1. Fd-3m Si(110) with a Pm-3m Ca3SnO(110) overlayer: r2SCAN+rVV10 with HSE06 band edges valence offset (film less substrate) 1.12 eV, conduction offset (film less substrate) 0.241 eV
2. P-3m1 MgBr2(0001) on Pmc21 InGaN2(010) [wurtzite (10-10)]: r2SCAN+rVV10 with HSE06 band edges valence offset (film less substrate) -2.44 eV, conduction offset (film less substrate) 1.43 eV
3. P63mc ZnO(11-20) with an Immm RbO(011) overlayer: r2SCAN+rVV10 with HSE06 band edges valence offset (film less substrate) 1.82 eV, conduction offset (film less substrate) 2.79 eV
4. I-42d CuInSe2(110) with a Pm-3m CsCl(110) overlayer: r2SCAN+rVV10 with HSE06 band edges valence offset (film less substrate) -3.30 eV, conduction offset (film less substrate) 2.55 eV
5. I4/mmm Pr2O2Te(103) with a P4/nmm NaMgAs(101) overlayer, coincidence cell 2: r2SCAN+rVV10 with HSE06 band edges (remark: 4f levels left out) valence offset (film less substrate) 0.477 eV, conduction offset (film less substrate) -0.0145 eV
6. P42/mnm SnO2(100) with a P4/mbm KAlF4(001) overlayer: r2SCAN+rVV10 with HSE06 band edges valence offset (film less substrate) 1.87 eV, conduction offset (film less substrate) 8.71 eV
7. R-3m NaInS2(10-14) with a Pnma LaGaO3(100) overlayer: r2SCAN+rVV10 with HSE06 band edges valence offset (film less substrate) -1.97 eV, conduction offset (film less substrate) 0.726 eV
8. P3221 SiO2(10-10) with a R-3m KSmS2(10-14) overlayer: r2SCAN+rVV10 with HSE06 band edges (remark: 4f levels left out) valence offset (film less substrate) 2.41 eV, conduction offset (film less substrate) -2.36 eV